{"compound": "one extra H2O molecule (intact or dissociated into two OH groups) in amorphous In-Ga-Zn-O (In:Ga:Zn = 1:3:2)", "method": "HISS", "remark": "a learned potential made the glass; not checked against measurements, and a related check on crystals missed", "standard deviation over sites beside voids of the energy as two hydroxyls less that as the whole molecule [eV]": 0.51}